Formula	Symmetry	System	Method	Result
K5RbBr6	C2/m	-	PBEsol	hole mass (harmonic mean over directions) 1.269 m_e; shear modulus (Hill average) 8.00 GPa; Young's modulus (Hill average) 20.47 GPa
Al$_4$P$_2$AsSb	Pmm2, orthorhombic	under 6 GPa	GLLB-SC	hole mass (harmonic mean over directions) 0.373 m_e